formula; case; theory; remark; result
pristine TiN(100); inhibitor layer of (dimethylamino)dimethyl(3,3,3-trifluoropropyl)silane (bound by SiMe2(C2H4CF3)(NMe2) → SiC7H15NF3* + ½ H2), lateral cell area: 1.78 nm²; r²SCAN+rVV10; "this method missed its lab check on layers' densities and losses; this layer may not form"; reaction energy per molecule for raising the grafting density from 0 to 0.6 nm⁻² -1.19 eV
disordered RuO₂/Ru(0001) with 3.8 OH nm⁻², a stand-in for ruthenium's native oxide; inhibitor layer of butylphosphonic acid (bound by BuPO3H2 + OH* → PC4H10O3* + H2O), lateral cell area: 1.57 nm²; RPBE//r²SCAN+rVV10; "r2SCAN+rVV10 missed its lab check on layers' densities and losses; its electronic state is in doubt; one patch of a glass that a learned potential made; sensitive to the site"; reaction energy per molecule for raising the grafting density from 0 to 0.6 nm⁻² -0.57 eV
pristine NiAl(110); inhibitor layer of butanethiol (bound by BuSH → C4H9S* + ½ H2), lateral cell area: 0.92 nm²; optB88-vdW//r²SCAN+rVV10; r2SCAN+rVV10 missed its lab check on layers' densities and losses; reaction energy per molecule for raising the grafting density from 0 to 1.1 nm⁻² -1.29 eV
bare cubic-phase TaN(100) with a distortion; inhibitor layer of ethanol (bound by EtOH → C2H5O* + ½ H2), lateral cell area: 1.54 nm²; rev-vdW-DF2//r²SCAN+rVV10; "r2SCAN+rVV10 missed its lab check on layers' densities and losses; its electronic state is in doubt"; reaction energy per molecule for raising the grafting density from 0 to 0.6 nm⁻² -1.78 eV
W(110) with a (2×1) overlayer of 0.5 ML O in threefold hollow sites; inhibitor layer of aniline (bound by aniline → C6H6N* + ½ H2), lateral cell area: 1.70 nm²; RPBE//r²SCAN+rVV10; r2SCAN+rVV10 missed its lab check on layers' densities and losses; reaction energy per molecule for raising the grafting density from 0 to 0.6 nm⁻² 0.32 eV
Mo(110), with half a layer of O in threefold hollows (2×1); inhibitor layer of aniline (bound by aniline → C6H6N* + ½ H2), 1.82 nm² cell; RPBE//r²SCAN+rVV10; r2SCAN+rVV10 missed its lab check on layers' densities and losses; reaction energy per molecule for raising the grafting density from 0 to 0.6 nm⁻² 0.36 eV
Ru(0001) (clean surface); inhibitor layer of (tert-butyl)(dimethylamino)dimethylsilane (bound by SiMe2(tBu)(NMe2) → SiC8H20N* + ½ H2), lateral cell area: 1.57 nm²; r²SCAN+rVV10; this method missed its lab check on layers' densities and losses; reaction energy per molecule for raising the grafting density from 0 to 0.6 nm⁻² -1.62 eV